Task: estimate the HSE03 result for a (112̄0)-oriented surface of Pb1 S1 Se1 Sn1 (R3m) (4.3 Å film).
Answer: computed smallest direct gap 1.936 eV